At the DD-r²SCAN level, an interstitial phosphorus atom (P_{i}) in rhombohedral perovskite LaAlO3 (in the lowest form on its migration path) (remark: rough, as the host's stress is far from linear; depends on the cell's size; a rival form or path lies close; not checked against measurements) shows a lowest principal value of the elastic dipole (positive if it expands the crystal) (charge -1, Fermi level at the valence band top) of 30.8 eV, a middle principal value of the elastic dipole (positive if it expands the crystal) (charge -1, Fermi level at the valence band top) of 35.3 eV and a highest principal value of the elastic dipole (positive if it expands the crystal) (charge -1, Fermi level at the valence band top) of 53.6 eV.